RhTl in P6/mmm | r2SCAN+rVV10 | ΔHf 0.00 eV per atom
CsZn₂ScS₄ in P3̄m1 | r2SCAN+rVV10 | mean atomic volume 22.5 Å³/atom
Zn₂Sn₃Ta₂O₁₃ in P1̄, (011) face | DFT-r2SCAN (remark: may be polar) | γ_surf 1.36 J/m2
SrCaTe2 in R-3m | DFT-HSE06 | calculated band-gap energy 2.34 eV
Rb8PbBr7 in P-43m | r2SCAN+rVV10 | net magnetic moment μ 0.00 μB/atom
Cs₂SrSnO₄ in I4̄ | DFT-HSE06 | calculated band-gap energy 4.22 eV
NiVTcO₇ in P3̄ | r2SCAN+U+rVV10 | maximum local magnetic moment 1.68 μB | saturation magnetic polarisation Js 0.00 T | ferromagnetic stabilization energy relative to the lowest competing magnetic order -1 meV per magnetic atom
MgNi2O4 in P2/m | r2SCAN+U | bulk modulus 152 GPa
Ca₄NiHf₃O₁₂ in P1̄ | DFT-r2SCAN | net magnetic moment μ 0.00 μB/atom
Ca₃Ag₂Al₇ in R3̄m, (0001) face | DFT-r2SCAN | γ_surf 1.00 J/m2
NaCa₃Zr₄N₈ in R3̄m | DFT-r2SCAN | mean atomic volume 13.2 Å³/atom
BiO(HCO₃) in P2₁/c | DFT-HSE06 | calculated minimum vertical gap between the valence and conduction bands 4.55 eV
YAlHf2O7 in Cmcm, interstitial Cl | the study of a defect (r2SCAN, against HSE06's band edges) | defect formation energy (DFE) with EF at the center of the band gap, under defect-favoring growth conditions 5.35 eV | interstitial incorporation energy of chlorine from its elemental phase, with the Fermi level at the centre of the band gap 4.15 eV
oP10-CrB₄ | revTPSS | ρ 4.38 g/cc | N(EF) 0.07 per eV per atom [lab value: density = 4.25 g/cm³ (theoretical density)]
TiO₂(H) | DFT-r2SCAN | ρ 3.45 g/cc | energy above the lowest-energy combination of other phases 65 meV/atom | E_coh 6.72 eV per atom [lab value: density = 3.46 g/cm³ (hollandite TiO2(H)); TiO2 (phase not stated): cohesive energy = 1916 kJ/mol (atomization enthalpy from thermochemical formation enthalpies)]
MgSO4 in I-4, (123) surface | DFT-r2SCAN | γ_surf 0.56 J/m2